First-principles data

| Crystal | Space group | System | Theory | Result |
|---|---|---|---|---|
| RuPd3 | Pm-3m | on the lattice of FePd3 | r²SCAN | ⟨d$_{NN}$⟩ 2.732 Å; avg. NN distance at the Ru site (12 neighbors) 2.732 Å |
| ZrSn$_{3}$S$_{7}$Te | No. 156 | +1.6% [1$\bar{1}$00] uniaxial strain, lateral dimensions fixed | r²SCAN+rVV10 | ⟨d$_{NN}$⟩ 2.611 Å; smallest first-neighbour distance of tin 2.585 Å; d$_{max}$ from Sn to its first coordination shell 2.617 Å |
| Ca$_{3}$YNP$_{2}$ | No. 71 | +1.5% [001] uniaxial strain, lateral dimensions fixed | r²SCAN | ⟨d$_{NN}$⟩ 2.558 Å; smallest first-neighbour distance of nitrogen 2.282 Å; d$_{max}$ from N to its first coordination shell 2.583 Å |
| Sc$_{4}$GaC$_{2}$Bi | No. 187 | keeping the Sc$_{4}$GaC$_{2}$Sb lattice | r²SCAN | ⟨d$_{NN}$⟩ 2.473 Å; avg. NN distance at the Bi site (12 neighbors) 3.273 Å |
| Na$_{3}$Tl$_{3}$Ga$_{2}$N$_{6}$ | No. 174 | keeping the Na$_{3}$In$_{3}$Ga$_{2}$N$_{6}$ lattice | r²SCAN | ⟨d$_{NN}$⟩ 2.027 Å; avg. NN distance at the Tl site (4 neighbors) 2.292 Å |
| hexagonal WO$_{3}$ | No. 191 | +2% equibiaxial strain in (11$\bar{2}$0), other strain components zero | HSE | ⟨d$_{NN}$⟩ 1.915 Å; smallest first-neighbour distance of tungsten 1.897 Å; d$_{max}$ from W to its first coordination shell 1.933 Å |
| W$_{6}$CoPtNi$_{4}$ | No. 38 | keeping the Fe$_{6}$CoPtNi$_{4}$ lattice | GGA-PBEsol | ⟨d$_{NN}$⟩ 2.472 Å; avg. NN distance at the W site (12 neighbors) 2.518 Å |
| WPdNi$_{2}$Ge$_{2}$ | No. 99 | +1.12% shear, axes [110] and [001] | r²SCAN | ⟨d$_{NN}$⟩ 2.419 Å; smallest first-neighbour distance of nickel 2.368 Å; d$_{max}$ from Ni to its first coordination shell 2.875 Å |
| Cr$_{4}$SnS$_{8}$ | No. 216 | noncollinear tetrahedral spin configuration | GGA-PBEsol | ⟨d$_{NN}$⟩ 2.366 Å |
| MoSTe | No. 166 | keeping the TiSTe lattice | rev-vdW-DF2 | ⟨d$_{NN}$⟩ 2.560 Å; avg. NN distance at the Mo site (3 neighbors) 2.442 Å |
| MoMnAs | No. 129 | +3% [100] uniaxial strain, lateral dimensions fixed | GGA-PBEsol | ⟨d$_{NN}$⟩ 2.533 Å; smallest first-neighbour distance of manganese 2.478 Å; d$_{max}$ from Mn to its first coordination shell 2.802 Å |
| Na$_{2}$SeS | No. 186 | +1.6% equibiaxial strain in (10$\bar{1}$0), other strain components zero | HSE | ⟨d$_{NN}$⟩ 2.615 Å; smallest first-neighbour distance of sulfur 2.287 Å; d$_{max}$ from S to its first coordination shell 2.287 Å |